Computed values

compound & space group & functional & largest shear thickness coupling k2 [%] & largest clamped film e31f [C/m²] & largest harvesting figure [GPa] \\
\hline
V2OF5 & P1 & r2SCAN+U and HSE06 & 2.3 & 0.37 & 2.2 \\